First-principles data

compound  system  theory  electron affinity [eV]
gallium telluride  isolated sheet, uniaxially strained by +0.75% along a shortest lattice vector  rSCAN  3.81
HfSnSSe3  isolated sheet  r²SCAN  6.14